With r²SCAN molecular dynamics, we obtain for the recoil ejection of Al from the surface of clean AlN(10-10) surface (kick 50° from the outward normal at a random open azimuth to the Al atom, which has 3 Al-N bonds to the surface and lies 0.21 Å below the highest atom, 0.93 nm² cell at 0 K, one trajectory after a recoil of 22.91 eV) a max. Al restoring force of 3.07 eV/Å, an upward shift of the aluminum atom where the force is largest of 1.68 Å, a θ_exit (from the surface normal, as the Al comes clear) of 73 deg, an E_kin,∥(Al) on clearing the surface of 7.17 eV, a slab kinetic energy as the Al atom clears the surface of 1.99 eV and a largest slab-atom displacement at the moment the ejected Al comes clear of 1.08 Å.